At the DFT-HSE06 level, the (11-20) face of rhombohedral PdIr2Fe [R3m, no. 160] (4.0 Å thick layer) (remark: doubtful) shows a work function φ of 4.34 eV. According to DFT-HSE06, the (10-10) face of rhombohedral In4Rh2IrBa [R-3m, no. 166] (6.5 Å thick layer) has a work function φ of 3.62 eV. At the DFT (LDA) level, the (1 0 1) face of tetragonal CuHfGe2 [P4/nmm, no. 129] (10.4 Å thick layer) shows a work function φ of 5.04 eV. According to DFT-HSE06, a film, in (11-20) orientation, of FeCuSb (film thickness ~8 Å) (remark: doubtful) has a work function φ of 4.47 eV. At the DFT-HSE06 level, the (1 1 0) face of cubic Cu2YMg [Fm-3m, no. 225] (11.6 Å thick layer) shows a work function φ of 3.07 eV. At the DFT (LDA) level, the (10-10) surface of Sc8Te [P-62m] (14.5 Å film) shows a work function φ of 2.73 eV. At the DFT-PBEsol level, the (1 1 0) face of tetragonal PtRh4 [I4/m, no. 87] (8.5 Å thick layer) shows a work function φ of 4.79 eV. According to DFT-r2SCAN, the (10-10) face of rhombohedral Ni3Pd [R-3m, no. 166] (5.9 Å thick layer) has a work function φ of 4.59 eV.